Computed values

Within r²SCAN+SOC, tetragonal Ba₂MgGa₃Al₄ (P4̄m2, tetragonal) is found to have an electronic density of states near the Fermi level (within about 0.4 eV) of 0.254 states/eV per atom.
Within DFT (PBEsol), AgPd5InSb (I4mm) is found to have an electronic density of states near the Fermi level (within about 0.4 eV) of 0.441 states/eV per atom and a highest zone-center phonon frequency of the computed cell of 180.9 1/cm.
Ga3B5N4As4 (Cm) was studied in r²SCAN+rVV10 (remark: doubtful), where its electronic density of states near the Fermi level (within about 0.4 eV) equals 0.114 states/eV per atom.
Zr4ZnGaC2 (P-6m2) was studied in r²SCAN+D3(BJ)-ATM, where its electronic density of states near the Fermi level (within about 0.4 eV) equals 0.524 states/eV per atom.
Si_C in hexagonal W₂Cr₂CN₃ (P6̄m2, hexagonal) (1/4 substitution) was studied in DFT (PBEsol), where its electronic density of states near the Fermi level (within about 0.4 eV) equals 0.546 states/eV per atom.
monoclinic CaRhSn₂ (P2₁/m, monoclinic) was studied in AM05, where its electronic density of states near the Fermi level (within about 0.4 eV) equals 0.412 states/eV per atom.
Within r2SCAN meta-GGA, Bi substituting for Ti (site 6 of 7) in HfTi7C4N4 (R3m) (14.3% Bi) (remark: doubtful) is found to have an electronic density of states near the Fermi level (within about 0.4 eV) of 0.187 states/eV per atom.
Cd_Mo in cubic perovskite BaMoO₃ (Pm3̄m, cubic) (1/8 substitution) was studied in HSE06 hybrid DFT, where its electronic density of states near the Fermi level (within about 0.4 eV) equals 0.294 states/eV per atom.
Within rev-vdW-DF2, v_Hf⁰ in monoclinic HfZr₂TiN₄ (C2/m, monoclinic) (calculated in a cell of 32 atoms) is found to have an electronic density of states near the Fermi level (within about 0.4 eV) of 0.288 states/eV per atom.
Within DFT (PBEsol), Y5Ir2O12 (C2/m) is found to have an electronic density of states near the Fermi level (within about 0.4 eV) of 0.395 states/eV per atom, a spin polarization near the Fermi level of -3.76 %, a polycrystalline shear modulus in the Voigt-Reuss-Hill approximation of 67.12 GPa, a VRH-averaged elastic modulus E of 176.8 GPa, a largest on-site spin moment of 0.132 Bohr magnetons and a Poisson's ratio (Hill) of 0.317.
Sn_Sc in cubic BaScO₃ (Pm3̄m, cubic) (1/8 substitution) was studied in r2SCAN meta-GGA, where its electronic density of states near the Fermi level (within about 0.4 eV) equals 0.919 states/eV per atom.
Within HSE06 hybrid DFT, Ta_Nb (next to 8 Nb) in cubic Nb₉Mo₇ (Pm3̄m, cubic) (1/18 substitution) is found to have an electronic density of states near the Fermi level (within about 0.4 eV) of 0.637 states/eV per atom.
Within rVV10, La_Pt⁰ (site 1 of 3) in tetragonal La₂Pt₄SnSi₃ (P4̄m2, tetragonal) (calculated in a cell of 30 atoms) is found to have an electronic density of states near the Fermi level (within about 0.4 eV) of 0.474 states/eV per atom.
Within r²SCAN+D4, trigonal La₃BiSe₂ (P3̄m1, trigonal) is found to have an electronic density of states near the Fermi level (within about 0.4 eV) of 0.504 states/eV per atom.
Mg4Pt4Zn3In (P-43m) was studied in HSE06 hybrid DFT (remark: doubtful), where its electronic density of states near the Fermi level (within about 0.4 eV) equals 0.341 states/eV per atom and its E_mix (ref. MgPtIn and MgPtZn, both F4̄3m) equals 19.95 meV/atom.
Within DFT (PBEsol), As_N (next to 4 Al) in tetragonal Ga₂Al₃N₄P (I4̄m2, tetragonal) (25% As substitution) is found to have an electronic density of states near the Fermi level (within about 0.4 eV) of 0.097 states/eV per atom.